Simulation summary

Q: What does r2SCAN give for a Mg1 Rh4 Zr3(11-20) slab [R-3m] (11.4 Å slab)?
A: The density of states N(E) averaged over approximately EF ± 0.2 eV is 0.499 states/eV per atom.

Task: estimate the HSE06 result for an Ir4 Ni1(100) slab [I4/m] (8.9 Å slab).
Answer: density of states N(E) averaged over approximately EF ± 0.2 eV 0.849 states/eV per atom

Q: What does r2SCAN give for Ag2 V3 [I4/mmm]?
A: The density of states N(E) averaged over approximately EF ± 0.2 eV is 0.742 states/eV per atom.

Task: estimate the optB86b-vdW result for Ba1 Cu1 Sn1 [C2/m].
Answer: density of states N(E) averaged over approximately EF ± 0.2 eV 0.606 states/eV per atom

Task: estimate the r2SCAN+SOC result for an In1 Te1 Zr1(100) slab [I4/mmm] (8.0 Å slab) (remark: doubtful).
Answer: density of states N(E) averaged over approximately EF ± 0.2 eV 0.656 states/eV per atom

Q: What does PBEsol give for Bi1 In1 Sn1 [F-43m]?
A: The density of states N(E) averaged over approximately EF ± 0.2 eV is 0.380 states/eV per atom, the mean carrier speed at the Fermi energy is 6.949 10⁵ m/s, the C11 is 45.05 GPa, the C12 is 37.65 GPa and the C44 is -1.10 GPa.

Q: What does optB88-vdW give for a Ca1 In2 Pd4(100) slab [P42/mnm] (11.7 Å slab)?
A: The density of states N(E) averaged over approximately EF ± 0.2 eV is 0.410 states/eV per atom.

Q: What does r2SCAN+rVV10 give for an Ag5 Ba1 Zn2(010) slab [Immm] (11.4 Å slab) (remark: doubtful)?
A: The density of states N(E) averaged over approximately EF ± 0.2 eV is 0.361 states/eV per atom.

Q: What does mBEEF give for a Pd1 Rh1 Y2(110) slab [Fm-3m] (9.7 Å slab)?
A: The density of states N(E) averaged over approximately EF ± 0.2 eV is 0.577 states/eV per atom.

Q: What does r2SCAN+SOC give for a Ca1 Cu1 Ga1 Pd1(11-20) slab [R3m] (4.3 Å slab)?
A: The density of states N(E) averaged over approximately EF ± 0.2 eV is 0.267 states/eV per atom.

Task: estimate the r2SCAN+rVV10 result for a sheet of ZrSnSe4 [P2/m] (2 layers).
Answer: density of states N(E) averaged over approximately EF ± 0.2 eV 0.171 states/eV per atom

Q: What does r2SCAN give for an Ag4 Sc5 Zn1(101) slab [P4/mmm] (13.2 Å slab)?
A: The density of states N(E) averaged over approximately EF ± 0.2 eV is 0.829 states/eV per atom.